First-principles data

* 4H-SiC (P63mc), Ga on Si's site next to Ti on Si's site, 4H polytype, charge 0, spin 1/2, on the hexagonal site of Si and the quasi-cubic site of Si, about Cs symmetry: r2SCAN on HSE06 geometries (remark: probably depends on the cell's size) total carbon spin population 0.95 electrons, total gallium spin population 0.02 electrons, total silicon spin population 0.03 electrons, total titanium spin population 0.00 electrons